Formula  Space group  Method  Result
Au2F8Sr  I422  r²SCAN  density-of-states mass of conduction electrons 5.8 m_0; effective density of states in the conduction band at 300 K 3.5e+20 per cm³; energy offset of the second conduction band from the first 0.12 eV; effective mass of holes 4.1 m_0; valence-band density-of-states effective mass 6.6 m_0; NV (300 K) 4.3e+20 per cm³
C2LuO6Tl  C2/c  r²SCAN  density-of-states mass of conduction electrons 1.9 m_0; effective density of states in the conduction band at 300 K 6.5e+19 per cm³; energy offset of the second conduction band from the first 0.02 eV; effective mass of holes 3.3 m_0; valence-band density-of-states effective mass 6.7 m_0; NV (300 K) 4.4e+20 per cm³
HfS5Y2  Cmcm  r2SCAN+rVV10  density-of-states mass of conduction electrons 1.0 m_0; effective density of states in the conduction band at 300 K 2.6e+19 per cm³; energy offset of the second conduction band from the first 0.22 eV; effective mass of holes 0.75 m_0; valence-band density-of-states effective mass 1.8 m_0; NV (300 K) 5.9e+19 per cm³
AlNaO8W2  C2/c  r²SCAN  density-of-states mass of conduction electrons 5.0 m_0; effective density of states in the conduction band at 300 K 2.8e+20 per cm³; energy offset of the second conduction band from the first 0.14 eV; effective mass of holes 6.7 m_0; valence-band density-of-states effective mass 8.3 m_0; NV (300 K) 6e+20 per cm³
AgCrS4Ti  P2/m  r²SCAN  density-of-states mass of conduction electrons 1.8 m_0; effective density of states in the conduction band at 300 K 6.2e+19 per cm³; separation between the lowest conduction band and the next one of the same spin 0.00 eV; effective mass of holes 0.66 m_0; valence-band density-of-states effective mass 1.2 m_0; NV (300 K) 3.1e+19 per cm³
AmO6Ra2Yb  Fm-3m  r²SCAN  density-of-states mass of conduction electrons 3.6 m_0; effective density of states in the conduction band at 300 K 1.7e+20 per cm³; separation between the lowest conduction band and the next one of the same spin 0.05 eV; ΔE from CBM to opposite-spin CBM 0.98 eV; effective mass of holes 5.6 m_0; valence-band density-of-states effective mass 5.4 m_0
OPoZr  P4/nmm  r2SCAN+rVV10  density-of-states mass of conduction electrons 3.9 m_0; effective density of states in the conduction band at 300 K 1.9e+20 per cm³; energy offset of the second conduction band from the first 0.18 eV; effective mass of holes 0.41 m_0; valence-band density-of-states effective mass 2.6 m_0; NV (300 K) 1e+20 per cm³
YZnAsO  R-3m  r²SCAN  density-of-states mass of conduction electrons 1.5 m_0; effective density of states in the conduction band at 300 K 4.8e+19 per cm³; energy offset of the second conduction band from the first 0.63 eV; effective mass of holes 0.44 m_0; valence-band density-of-states effective mass 1.1 m_0; NV (300 K) 3e+19 per cm³
K3Na8Fe(NO3)2(SO4)6·6H2O  R-3  r2SCAN+U+rVV10  density-of-states mass of conduction electrons 12 m_0; effective density of states in the conduction band at 300 K 1.1e+21 per cm³; separation between the lowest conduction band and the next one of the same spin 0.09 eV; ΔE from CBM to opposite-spin CBM 1.65 eV; valence-band density-of-states effective mass 14 m_0; NV (300 K) 1.4e+21 per cm³
Ba3LuRu2O9  P63/mmc  r²SCAN  density-of-states mass of conduction electrons 15 m_0; effective density of states in the conduction band at 300 K 1.5e+21 per cm³; separation between the lowest conduction band and the next one of the same spin 0.00 eV; effective mass of holes 4.9 m_0; valence-band density-of-states effective mass 6.2 m_0; NV (300 K) 3.8e+20 per cm³
CaO11P4  Cmce  r²SCAN  density-of-states mass of conduction electrons 0.59 m_0; effective density of states in the conduction band at 300 K 1.1e+19 per cm³; energy offset of the second conduction band from the first 0.68 eV; valence-band density-of-states effective mass 26 m_0; NV (300 K) 3.4e+21 per cm³; E(VB) − E(VB−1) 0.00 eV
BaAgCmSe3  Cmcm  r2SCAN+rVV10  density-of-states mass of conduction electrons 0.80 m_0; effective density of states in the conduction band at 300 K 1.8e+19 per cm³; separation between the lowest conduction band and the next one of the same spin 0.25 eV; effective mass of holes 0.85 m_0; valence-band density-of-states effective mass 0.94 m_0; NV (300 K) 2.3e+19 per cm³